Q: What does rev-vdW-DF2//r2SCAN+rVV10 give for the reaction SiH3(g) + H* → SiH4(g) (abstraction by a radical) at a surface Ge atom next to Ge on (2×1) phase of H-covered Si(001) (2.36 nm² supercell) (remark: r2SCAN+rVV10 missed its lab check on barriers)?
A: The barrier height referenced to the adsorbed state is 0.12 eV, the ΔE$_{TS}$ with reactants at infinite separation as reference is -0.09 eV, the energy barrier of the reverse surface reaction, from adsorbed products is 0.99 eV and the energetic span δE, max(E$_{j}$ − E$_{i}$) with state j after state i, desorption included is 0.22 eV.